## bare Ru(0001), surface Ru atom (bonded to 9 Ru, and to Br of the adsorbate; level with the adsorbate-free surface's top heavy atom) beside intact adsorbed HBr, coverage 0.99 per nm²
RPBE ΔSCF on r2SCAN+rVV10 geometries results
remark: at best metastable, as a reacted form is lower
Ru 3d5/2 core-level binding energy (CLBE, Fermi-level reference, aligned to one measured peak): 279.72 eV
Ru 3d5/2 chemical shift referenced to the substrate's own Ru 3d5/2 line: -0.28 eV